G0W0@ωB97X-D3(BJ)//ωB97X-D3(BJ) run on gaseous MoO2(NMe2), name: (dimethylamido)dioxomolybdenum (remark: not checked against measurements) finished: binding energy of occupied level 19 counted down from the HOMO, degenerate levels counted once = 28.5 eV
G0W0@ωB97X-D3(BJ)//ωB97X-D3(BJ) run on gaseous Co(CO)3(NO), name: tricarbonyl(nitrosyl)cobalt (remark: not checked against measurements; spin-contaminated) finished: binding energy of occupied level 19 counted down from the HOMO, degenerate levels counted once = 36.4 eV
G0W0@ωB97X-D3(BJ)//ωB97X-D3(BJ) run on gaseous Co(acac)(CO), name: (acetylacetonato)(carbonyl)cobalt (remark: not checked against measurements) finished: binding energy of occupied level 19 counted down from the HOMO, degenerate levels counted once = 13.8 eV, binding energy of occupied level 20 counted down from the HOMO, degenerate levels counted once = 14.3 eV, binding energy of occupied level 21 counted down from the HOMO, degenerate levels counted once = 14.5 eV, binding energy of occupied level 22 counted down from the HOMO, degenerate levels counted once = 15.0 eV, binding energy of occupied level 23 counted down from the HOMO, degenerate levels counted once = 15.5 eV, binding energy of occupied level 24 counted down from the HOMO, degenerate levels counted once = 15.5 eV
G0W0@ωB97X-D3(BJ)//ωB97X-D3(BJ) run on gaseous Ru(Me-amd)2(CO), name: carbonylbis(N,N'-dimethylacetamidinato)ruthenium (remark: not checked against measurements) finished: binding energy of occupied level 19 counted down from the HOMO, degenerate levels counted once = 16.0 eV, binding energy of occupied level 20 counted down from the HOMO, degenerate levels counted once = 16.1 eV, binding energy of occupied level 21 counted down from the HOMO, degenerate levels counted once = 17.1 eV, binding energy of occupied level 22 counted down from the HOMO, degenerate levels counted once = 17.5 eV, binding energy of occupied level 23 counted down from the HOMO, degenerate levels counted once = 20.9 eV, binding energy of occupied level 24 counted down from the HOMO, degenerate levels counted once = 22.7 eV
G0W0@ωB97X-D3(BJ)//ωB97X-D3(BJ) run on gaseous Mo(NtBu)F2, name: (tert-butylimido)difluoromolybdenum (remark: not checked against measurements) finished: binding energy of occupied level 19 counted down from the HOMO, degenerate levels counted once = 15.8 eV, binding energy of occupied level 20 counted down from the HOMO, degenerate levels counted once = 16.3 eV, binding energy of occupied level 21 counted down from the HOMO, degenerate levels counted once = 18.4 eV, binding energy of occupied level 22 counted down from the HOMO, degenerate levels counted once = 22.9 eV, binding energy of occupied level 23 counted down from the HOMO, degenerate levels counted once = 23.6 eV, binding energy of occupied level 24 counted down from the HOMO, degenerate levels counted once = 27.4 eV
G0W0@ωB97X-D3(BJ)//ωB97X-D3(BJ) run on gaseous NiCl2(PH3), name: dichloro(phosphine)nickel (remark: not checked against measurements) finished: binding energy of occupied level 19 counted down from the HOMO, degenerate levels counted once = 14.7 eV, binding energy of occupied level 20 counted down from the HOMO, degenerate levels counted once = 14.9 eV, binding energy of occupied level 21 counted down from the HOMO, degenerate levels counted once = 15.5 eV, binding energy of occupied level 22 counted down from the HOMO, degenerate levels counted once = 15.6 eV, binding energy of occupied level 23 counted down from the HOMO, degenerate levels counted once = 15.6 eV, binding energy of occupied level 24 counted down from the HOMO, degenerate levels counted once = 15.6 eV
G0W0@ωB97X-D3(BJ)//ωB97X-D3(BJ) run on gaseous IrCp(C2Me2), name: (2-butyne)(cyclopentadienyl)iridium (remark: not checked against measurements) finished: binding energy of occupied level 19 counted down from the HOMO, degenerate levels counted once = 24.6 eV, binding energy of occupied level 20 counted down from the HOMO, degenerate levels counted once = 27.3 eV
G0W0@ωB97X-D3(BJ)//ωB97X-D3(BJ) run on gaseous FeCl(CO)2, name: dicarbonylchloroiron (remark: not checked against measurements; a ground state's spin is unsure) finished: binding energy of occupied level 19 counted down from the HOMO, degenerate levels counted once = 23.3 eV, binding energy of occupied level 20 counted down from the HOMO, degenerate levels counted once = 36.1 eV
G0W0@ωB97X-D3(BJ)//ωB97X-D3(BJ) run on gaseous Ru(allyl)Cl(CO), name: (allyl)(carbonyl)chlororuthenium (remark: not checked against measurements) finished: binding energy of occupied level 19 counted down from the HOMO, degenerate levels counted once = 23.5 eV, binding energy of occupied level 20 counted down from the HOMO, degenerate levels counted once = 26.2 eV, binding energy of occupied level 21 counted down from the HOMO, degenerate levels counted once = 34.5 eV
G0W0@ωB97X-D3(BJ)//ωB97X-D3(BJ) run on gaseous CuF(NH2), name: amidofluorocopper (remark: not checked against measurements) finished: binding energy of occupied level 19 counted down from the HOMO, degenerate levels counted once = 27.2 eV, binding energy of occupied level 20 counted down from the HOMO, degenerate levels counted once = 28.0 eV, binding energy of occupied level 21 counted down from the HOMO, degenerate levels counted once = 33.4 eV
G0W0@ωB97X-D3(BJ)//ωB97X-D3(BJ) run on gaseous MoO(OEt), name: ethoxooxomolybdenum (remark: not checked against measurements) finished: binding energy of occupied level 19 counted down from the HOMO, degenerate levels counted once = 30.6 eV
G0W0@ωB97X-D3(BJ)//ωB97X-D3(BJ) run on gaseous MoCl4(NEt2), name: tetrachloro(diethylamido)molybdenum (remark: not checked against measurements) finished: binding energy of occupied level 19 counted down from the HOMO, degenerate levels counted once = 14.6 eV, binding energy of occupied level 20 counted down from the HOMO, degenerate levels counted once = 15.7 eV, binding energy of occupied level 21 counted down from the HOMO, degenerate levels counted once = 15.8 eV, binding energy of occupied level 22 counted down from the HOMO, degenerate levels counted once = 17.5 eV, binding energy of occupied level 23 counted down from the HOMO, degenerate levels counted once = 17.9 eV, binding energy of occupied level 24 counted down from the HOMO, degenerate levels counted once = 20.1 eV